DFT results

Calculations on monoclinic LiZnNb3O9 [No. 9] with HSE06 yield a calculated minimum direct band gap of 4.30 eV.
Calculations on rhombohedral Ca2La3N3H4 [No. 166] with r2SCAN (remark: the magnetic order is undecided) yield a maximum local magnetic moment of 0.30 Bohr magnetons, a saturation magnetic polarisation Js of 0.02 T, a magnitude of the spin polarization at the Fermi level of 54 % and an energetic preference for ferromagnetism over the lowest-lying alternative ordering of 1 meV per magnetic atom.